Computed values

| compound | case | functional | remark | surface stress σ_s parallel to the 5.01 Å side of the cell (+ tensile, − compressive) [N/m] | surface stress σ_s perpendicular to the 5.01 Å cell vector (negative if compressive) [N/m] | shear surface stress abs(f_12) (axis 1 along the 5.01 Å lattice vector) [N/m] |
|---|---|---|---|---|---|---|
| a free-standing (001) film of 8 cation layers cut from polar orthorhombic (Pca21) HfO2 | polar axis c, with 1 × (OH⁻ added on the positive face and H⁺ added on the negative face) per 26 Å² cell | r2SCAN+rVV10 | not checked against measurements | 2.08 | -0.44 | 2.67 |